At the r²SCAN+rVV10 level, a (001)-oriented surface of BNO$_3$PtSr$_4$ (space group P4/nmm) shows a surface energy σ of 0.77 J/m2.